Computed values

[DFT (PBEsol)] rutile TiO2 with 2 Al_Ti and 1 V_O per 8-f.u. cell, lowest-energy configuration found, (110) film under 0% biaxial strain, space group Cm (remark: not checked against measurements): ω_min of the optical phonons at Γ (23-atom cell, nonanalytic term excluded) = 93 1/cm, highest Γ-point optical phonon frequency (23-atom cell, without LO-TO splitting) = 851 1/cm
[DFT (PBEsol)] superlattice of alternating (100) layers of anatase TiO2 and SnO2, 1 and 1 cation planes in turn, stress-free, space group Pmma (remark: not checked against measurements): ω_min of the optical phonons at Γ (24-atom cell, nonanalytic term excluded) = 36 1/cm, highest Γ-point optical phonon frequency (24-atom cell, without LO-TO splitting) = 784 1/cm
[DFT (PBEsol)] TiO2 with a rutile-type crystal structure, (110)-oriented film under -1% biaxial strain, space group Imma (remark: not checked against measurements): ω_min of the optical phonons at Γ (24-atom cell, nonanalytic term excluded) = 26 1/cm, highest Γ-point optical phonon frequency (24-atom cell, without LO-TO splitting) = 814 1/cm
[DFT (PBEsol)] (Ga, H) co-doped anatase TiO2 (1 Ga_Ti + 1 H_i in 8 f.u.), relaxed to zero stress, lowest-energy configuration sampled, SG P1 (remark: not checked against measurements): ω_min of the optical phonons at Γ (25-atom cell, nonanalytic term excluded) = 71 1/cm, highest Γ-point optical phonon frequency (25-atom cell, without LO-TO splitting) = 3292 1/cm